DFT results

Calculations on a-ZrO2 with a largely disordered Zn3La overlayer with r2SCAN with HSE06 band edges (remark: a learned potential made the glass; doubtful) yield a hole barrier of 4.377 eV.
With r²SCAN, we obtain for Be in place of Ge or Si at the interface of Si0.75Ge0.25 on Si(110) (1.19×10¹⁴ per cm²) (remark: the alloy is an ordered stand-in) a segregation energy (from the interior of Si) of -0.27 eV, a segregation energy (from the interior of Si0.75Ge0.25) of 0.04 eV and a partition energy (inside Si0.75Ge0.25 less inside Si) of -0.31 eV.
Calculations on cubic PtAs2(110) with an orthorhombic LaInO3(001) overlayer with r2SCAN+rVV10 yield a work of separation of 1.40 J/m², a shortest distance across of 2.13 Å and an interface dipole of -0.74 eV.
Calculations on hexagonal Zr2N2S(0001) with a hexagonal Ti3Al(0001) overlayer with r2SCAN+rVV10 yield a shortest distance across of 1.96 Å and an interface dipole of 0.37 eV.
With r2SCAN+rVV10, we obtain for In(101) deposited on Ta2C(0001) a work of separation of 3.21 J/m², a work of adhesion (at most twice the metal's surface energy) of 1.03 J/m², a contact angle of 0 degrees and a spacing of 2.41 Å.
Calculations on monoclinic Y2SiO5(10-1) with a tetragonal HfSiO4(100) overlayer with r2SCAN+rVV10 yield a work of separation of 1.81 J/m², a shortest distance across of 2.12 Å and an interface dipole of 1.61 eV.
With r2SCAN+rVV10, we obtain for Ni(111) deposited on KMgF3(110) a spacing of 2.00 Å.
With r2SCAN+rVV10 with HSE06 band edges, we obtain for a tetragonal AlGaAs2(100) [zincblende (110)]/orthorhombic Ca3VN3(001) heterostructure a valence offset (film less substrate) of 0.49 eV and a conduction offset (film less substrate) of 0.33 eV.
Calculations on TiAl(101) deposited on Si2N2O(110) with r2SCAN+rVV10 yield a spacing of 1.94 Å.
Calculations on cubic Si(100) with a tetragonal Sr2ZnN2(001) overlayer with r2SCAN+rVV10 yield a shortest distance across of 1.73 Å and an interface dipole of -3.57 eV.
Calculations on amorphous Hf0.5Zr0.5O1.22N0.52 on GaN with dielectric-dependent PBE0 (remark: a learned potential made the glass) yield a calculated insulator gap of 4.083 eV.
Calculations on P42/mnm V8N(100) on Pm-3m PrHg(100) with r2SCAN+rVV10 yield a work of separation of 2.92 J/m², a shortest distance across of 2.82 Å and a contact potential of 1.83 eV.